formula  symmetry  theory  remark  ω_max(Γ) [cm^-1]
Ba2AgMg  Amm2, no. 38  SevenNet-l3i5 (machine-learned potential)  without LO-TO splitting  160